Simulation summary

Within rev-vdW-DF2, the TS for inward diffusion of N at Mo(111) (Γ_N = 9.7 nm⁻² (5 atoms per cell), only the most weakly bound adatom displaced, between the most stable site 0–2.15 Å deep and the most stable site 2.15–4.3 Å deep) (remark: the layer reconstructs the surface, and other reconstructions may be lower; a whole plane shifted sideways, so it may depend on the slab's size; the saddle leads to a state with another adatom moved) is found to have a largest displacement of a host atom (in the cell, from all its N atoms together) of 2.64 Å and a strain energy of the host lattice (in the cell, from all its N atoms together) of 5.33 eV.
Within r2SCAN, non-polar orthorhombic (Pbcn) Hf0.5Zr0.5O2 with Ge on 3.12% of the cation sites and Ti on 3.12% of the cation sites (stress-free, one quasi-random Hf15Zr15GeTiO64 cell) (remark: not checked against measurements) is found to have an energy relative to the polar Pca21 phase of 19.7 meV per formula unit.